First-principles data

* PbCs2O3 [Cmcm, orthorhombic], +1% biaxial strain in the (001) plane: HSE06@PBE calculated Eg^dir 2.909 eV
* ordered Hf0.25Zr0.75O2 [I-42m, tetragonal]: optB86b-vdW (remark: doubtful: it includes the strain energy of another functional's geometry) ΔEf -3.70 eV atom⁻¹
* fluorite-type scandium dihydride: PET-OMat-S (machine-learned potential) polycrystalline shear modulus in the Voigt-Reuss-Hill approximation 47.84 GPa, VRH Young's modulus 122.7 GPa, elastic modulus C11 132.5 GPa, elastic modulus C12 74.33 GPa, elastic modulus C44 66.80 GPa, Poisson's ratio (Voigt–Reuss–Hill average) 0.282
* HfTa2W2C5 [Imm2]: DFT (r2SCAN) maximum first-shell bond length around tungsten 2.231 Å
* MoHfSi [Pnma, orthorhombic], +2.25% shear strain between [100] and [010]: DFT-PBEsol ⟨dNN⟩ 2.555 Å, shortest Si–neighbor distance in the first coordination shell 2.490 Å, maximum first-shell bond length around silicon 2.879 Å
* Ir3NiGe2Si2 [Pm]: PET-OMat-S (machine-learned potential) (remark: without LO-TO splitting) highest optical phonon frequency at Γ 420 cm-1
* Ga2Al3P2As3 [Cm], +2.4% biaxial strain in the (001) plane: PET-OMat-S (machine-learned potential) mean atomic volume 23.1 Å3/atom
* MnLi [Pm-3m]: DFT (LDA) (remark: not the ground state) magnetic moment 1.77 μB/atom